DFT results

A vacant Zr site in Zr3Al (#221) was studied in RPBE + dilute-defect thermodynamics with r2SCAN vibrations (remark: the same calculation in r2SCAN missed its lab check on diffusion in compounds), where its log10 of the equilibrium defect concentration per lattice site at 400 °C in the stoichiometric crystal equals -14.0, its log₁₀ of the thermal-equilibrium defect concentration per lattice site at 400 °C for an 0.2 at.% Al excess equals -13.4 and its log₁₀ of the thermal-equilibrium defect concentration per lattice site at 400 °C for an 0.2 at.% Zr excess equals -14.6. Within RPBE + dilute-defect thermodynamics with r2SCAN vibrations, a vacant Ca site in Al2Ca (#227) (remark: the same calculation in r2SCAN missed its lab check on diffusion in compounds) is found to have a log10 of the equilibrium defect concentration per lattice site at 400 °C in the stoichiometric crystal of -10.5, a log₁₀ of the thermal-equilibrium defect concentration per lattice site at 400 °C for an 0.2 at.% Al excess of -6.8 and a log₁₀ of the thermal-equilibrium defect concentration per lattice site at 400 °C for an 0.2 at.% Ca excess of -15.4. Within RPBE + dilute-defect thermodynamics with r2SCAN vibrations, antisite Rh on the Si sublattice in RhSi (#198) (remark: not checked against measurements) is found to have a log10 of the equilibrium defect concentration per lattice site at 400 °C in the stoichiometric crystal of -12.9, a log₁₀ of the thermal-equilibrium defect concentration per lattice site at 400 °C for an 0.2 at.% Rh excess of -3.8 and a log₁₀ of the thermal-equilibrium defect concentration per lattice site at 400 °C for an 0.2 at.% Si excess of -22.1. La on Si's site paired with interstitial Si in LaSi2 (#141) (lowest-energy configuration found) was studied in PBEsol + dilute-defect thermodynamics with r2SCAN vibrations (remark: not checked against measurements), where its log10 of the equilibrium defect concentration per lattice site at 400 °C in the stoichiometric crystal equals -46.6, its log₁₀ of the thermal-equilibrium defect concentration per lattice site at 400 °C for an 0.2 at.% La excess equals -36.3 and its log₁₀ of the thermal-equilibrium defect concentration per lattice site at 400 °C for an 0.2 at.% Si excess equals -50.2. Antisite W on the Si sublattice in W5Si3 (#140) (site of multiplicity 8 and site symmetry m.2m) was studied in PBEsol + dilute-defect thermodynamics with r2SCAN vibrations (remark: not checked against measurements), where its log10 of the equilibrium defect concentration per lattice site at 400 °C in the stoichiometric crystal equals -5.7, its log₁₀ of the thermal-equilibrium defect concentration per lattice site at 400 °C for an 0.2 at.% Si excess equals -11.6 and its log₁₀ of the thermal-equilibrium defect concentration per lattice site at 400 °C for an 0.2 at.% W excess equals -2.7. A vacant Y site in Al3Y (#194) was studied in PBEsol + dilute-defect thermodynamics with r2SCAN vibrations (remark: the same calculation in r2SCAN missed its lab check on diffusion in compounds), where its log10 of the equilibrium defect concentration per lattice site at 400 °C in the stoichiometric crystal equals -14.4, its log₁₀ of the thermal-equilibrium defect concentration per lattice site at 400 °C for an 0.2 at.% Al excess equals -7.7 and its log₁₀ of the thermal-equilibrium defect concentration per lattice site at 400 °C for an 0.2 at.% Y excess equals -24.4. Zr on Si's site paired with interstitial Si in ZrSi (#63) (lowest-energy configuration found) was studied in r2SCAN + dilute-defect thermodynamics with r2SCAN vibrations (remark: not checked against measurements), where its log10 of the equilibrium defect concentration per lattice site at 400 °C in the stoichiometric crystal equals -57.0, its log₁₀ of the thermal-equilibrium defect concentration per lattice site at 400 °C for an 0.2 at.% Si excess equals -66.9 and its log₁₀ of the thermal-equilibrium defect concentration per lattice site at 400 °C for an 0.2 at.% Zr excess equals -42.9. Within r2SCAN + dilute-defect thermodynamics with r2SCAN vibrations, Mo on Si's site in Mo5Si3 (I4/mcm) (site of multiplicity 4 and symmetry 422) (remark: not checked against measurements) is found to have a log10 of the equilibrium defect concentration per lattice site at 400 °C in the stoichiometric crystal of -16.8, a log₁₀ of the thermal-equilibrium defect concentration per lattice site at 400 °C for an 0.2 at.% Mo excess of -10.5 and a log₁₀ of the thermal-equilibrium defect concentration per lattice site at 400 °C for an 0.2 at.% Si excess of -24.1. Within r2SCAN + dilute-defect thermodynamics with r2SCAN vibrations, a vacant Lu site in Al2Lu (#227) (remark: this method missed its lab check on diffusion in compounds) is found to have a log10 of the equilibrium defect concentration per lattice site at 400 °C in the stoichiometric crystal of -14.2, a log₁₀ of the thermal-equilibrium defect concentration per lattice site at 400 °C for an 0.2 at.% Al excess of -8.2 and a log₁₀ of the thermal-equilibrium defect concentration per lattice site at 400 °C for an 0.2 at.% Lu excess of -20.2. A vacant Al site in Re2Al (#139) was studied in r2SCAN + dilute-defect thermodynamics with r2SCAN vibrations (remark: this method missed its lab check on diffusion in compounds), where its log10 of the equilibrium defect concentration per lattice site at 400 °C in the stoichiometric crystal equals -21.0, its log₁₀ of the thermal-equilibrium defect concentration per lattice site at 400 °C for an 0.2 at.% Al excess equals -25.8 and its log₁₀ of the thermal-equilibrium defect concentration per lattice site at 400 °C for an 0.2 at.% Re excess equals -16.2. Within PBEsol + dilute-defect thermodynamics with r2SCAN vibrations, a vacant Al site in Ni5Al3 (#65) (2-fold Wyckoff position with mmm symmetry, in the setting with a < b) (remark: the same calculation in r2SCAN missed its lab check on diffusion in compounds) is found to have a log10 of the equilibrium defect concentration per lattice site at 400 °C in the stoichiometric crystal of -12.2, a log₁₀ of the thermal-equilibrium defect concentration per lattice site at 400 °C for an 0.2 at.% Al excess of -13.0 and a log₁₀ of the thermal-equilibrium defect concentration per lattice site at 400 °C for an 0.2 at.% Ni excess of -11.4. Within RPBE + dilute-defect thermodynamics with r2SCAN vibrations, Al vacancy in OsAl (Pm-3m) (remark: the same calculation in r2SCAN missed its lab check on diffusion in compounds; uses lower magnetic states in which it wasn't relaxed) is found to have a log10 of the equilibrium defect concentration per lattice site at 400 °C in the stoichiometric crystal of -23.1, a log₁₀ of the thermal-equilibrium defect concentration per lattice site at 400 °C for an 0.2 at.% Al excess of -25.1 and a log₁₀ of the thermal-equilibrium defect concentration per lattice site at 400 °C for an 0.2 at.% Os excess of -21.2. Within PBEsol + dilute-defect thermodynamics with r2SCAN vibrations, a vacant Au site in AuAl2 (#225) (remark: the same calculation in r2SCAN missed its lab check on diffusion in compounds) is found to have a log10 of the equilibrium defect concentration per lattice site at 400 °C in the stoichiometric crystal of -12.4, a log₁₀ of the thermal-equilibrium defect concentration per lattice site at 400 °C for an 0.2 at.% Al excess of -7.9 and a log₁₀ of the thermal-equilibrium defect concentration per lattice site at 400 °C for an 0.2 at.% Au excess of -17.0. Antisite Al on the Mo sublattice in Al8Mo3 (#12) (multiplicity 2, point symmetry C_2h, lattice angle β = 101°) was studied in r2SCAN + dilute-defect thermodynamics with r2SCAN vibrations (remark: not checked against measurements; uses lower magnetic states in which it wasn't relaxed), where its log10 of the equilibrium defect concentration per lattice site at 400 °C in the stoichiometric crystal equals -23.5, its log₁₀ of the thermal-equilibrium defect concentration per lattice site at 400 °C for an 0.2 at.% Al excess equals -11.8 and its log₁₀ of the thermal-equilibrium defect concentration per lattice site at 400 °C for an 0.2 at.% Mo excess equals -34.4. Within RPBE + dilute-defect thermodynamics with r2SCAN vibrations, an Al interstitial in Al3Nb (#139) ((Al-Al)_Al dumbbell interstitial, ~⟨001⟩ orientation, D0₂₂ lattice) (remark: not checked against measurements) is found to have a log10 of the equilibrium defect concentration per lattice site at 400 °C in the stoichiometric crystal of -25.6, a log₁₀ of the thermal-equilibrium defect concentration per lattice site at 400 °C for an 0.2 at.% Al excess of -22.6 and a log₁₀ of the thermal-equilibrium defect concentration per lattice site at 400 °C for an 0.2 at.% Nb excess of -27.9. Within RPBE + dilute-defect thermodynamics with r2SCAN vibrations, interstitial Al in Al2Ti (Cmmm) (Al-Al dumbbell on Al's site, oriented about ⟨100⟩, with the a axis shorter than b) (remark: not checked against measurements) is found to have a log10 of the equilibrium defect concentration per lattice site at 400 °C in the stoichiometric crystal of -25.3, a log₁₀ of the thermal-equilibrium defect concentration per lattice site at 400 °C for an 0.2 at.% Al excess of -23.6 and a log₁₀ of the thermal-equilibrium defect concentration per lattice site at 400 °C for an 0.2 at.% Ti excess of -27.0.